Computed values

formula & symmetry & system & theory & remark & formation enthalpy [eV] \\
\hline
AgCrTiS4 & P2/m, No. 10 & neutral interstitial Cr, 28-atom cell, from the pure elements & GGA-PBEsol & - & 0.46 \\
ScSbSeTe2 & C2/m, No. 12 & neutral vacant Se site (next to 6 Sc), 30-atom cell, from the pure elements & LDA & doubtful: it includes the strain energy of another functional's geometry & 4.17 \\